crystal, space group, functional, remark, mean clamped-ion dielectric constant, isotropically averaged refractive index n(λ → ∞)
MgAs2, Pna21, DFT (LDA), doubtful, 9.462, 3.076